DFT results

Task: estimate the PW91 result for GaAl3O6 (Cm) (-0.8% uniaxial strain along [001]).
Answer: CBM effective mass 0.34 m_0

Task: estimate the PBE+D3(BJ) result for ordered SnS1.75Se0.25 (Pm) (ε = +3% along [100], all other strain components zero).
Answer: CBM effective mass 0.37 m_0

Q: What does DFT (r2SCAN) give for Zn3CaO4 (I-42m) (under uniaxial strain of +1% in the [100] direction)?
A: The CBM effective mass is 0.28 m_0.

Q: What does DFT-PBE give for a 2D sheet of BiSbSeTe2 (ΔL/L_0 = +3.2% along the in-plane direction orthogonal to a shortest lattice vector, other dimensions clamped)?
A: The CBM effective mass is 0.09 m_0.

Task: estimate the DFT-PBEsol result for ordered AlAs0.5Sb0.5 (F-43m) (biaxially strained by -1.5% in the (001) plane, cell otherwise fixed).
Answer: CBM effective mass 0.11 m_0

Task: estimate the r2SCAN+D3(BJ) result for H12CuSnN2O6 (P-1) ((100)-plane biaxial strain: -1.5%) (remark: doubtful).
Answer: CBM effective mass 3.51 m_0

Task: estimate the DFT-PBE result for TaLuO4 (P-4m2) (remark: doubtful).
Answer: CBM effective mass 0.71 m_0

Q: What does DFT-PBEsol give for V2BiTaO10 (P4)?
A: The CBM effective mass is 1.12 m_0.

Q: What does mBJ give for ordered Sc0.75In0.25N (Pm-3m) ((001)-plane biaxial strain: -2.4%)?
A: The CBM effective mass is 0.45 m_0.

Task: estimate the DFT (LDA) result for CdGeO2 (P4/nmm).
Answer: CBM effective mass 0.52 m_0

Task: estimate the rev-vdW-DF2 result for beta-MoHg2O4 (under uniaxial strain of +2.4% in the [001] direction) (remark: doubtful).
Answer: CBM effective mass 1.32 m_0

Task: estimate the PBE+D3 result for ordered Mg0.5Zn0.25Cd0.25O (P-4m2) (ε = +2% along [110], all other strain components zero).
Answer: CBM effective mass 0.24 m_0

Task: estimate the DFT-PBEsol result for a 2D sheet of In6Se5S.
Answer: CBM effective mass 0.19 m_0

Task: estimate the mBJ result for ZnCd2CaO4 (P1).
Answer: CBM effective mass 0.38 m_0

Task: estimate the DFT-PBEsol result for InNa5Se2S2 (P2_1) (under uniaxial strain of -0.5% in the [001] direction).
Answer: CBM effective mass 0.23 m_0

Q: What does DFT-PBE give for GeSiN2O (P21) (+1.5% biaxial strain in the (100) plane)?
A: The CBM effective mass is 0.41 m_0.